CsThS2F (P21/m)
functional: PET-MAD-S 1.6 (machine-learned potential)
compression modulus: 24 GPa

chalcopyrite zinc tin arsenide (I-42d)
functional: DFT-PBEsol
compression modulus: 61 GPa